Simulation summary

With PBE+D3(BJ), we obtain for Al2NP (11-20) in No. 160 (film 6.9 angstroms in thickness) an electron affinity of 3.76 eV.
Calculations on the neutral Cu interstitial (Cu(i)) in AsGa (supercell of 32 atoms, under gallium-rich conditions) with PET-OMat-S (machine-learned potential) yield a formation energy of 1.51 eV.
Calculations on Ni2FePt in P4/mmm with EAM (force field) yield a volume of 11.6 Å³/atom.
Calculations on Bi4S5Sb4Se6Te in No. 6 with PBE+D3 yield an electron effective mass of 0.29 m_e.
With rVV10, we obtain for a Lu substitutional on Hf (Lu(Hf)) (6-fold site) in Hf2S2SeTe in No. 156 (1/8 substitution) a density of states within about 0.4 eV of the Fermi level of 0.220 states/eV per atom.
With PET-OMat-S (machine-learned potential), we obtain for a two-dimensional crystal of Nb3S3Se5Sn (remark: doubtful: the cell and its end members may not have kept one structure) an energy of mixing from Nb3SnS8 and Nb3SnSe8 as such sheets of 5.193 meV/atom.
Calculations on BrIKRb (110) in No. 123 (film 10.6 angstroms in thickness) with HSE03 yield a theoretical band gap of 4.78 eV.
With DFT (PBEsol), we obtain for GaIn2P3 (100) in No. 119 (film 8.1 angstroms in thickness) an ionization potential of 5.19 eV.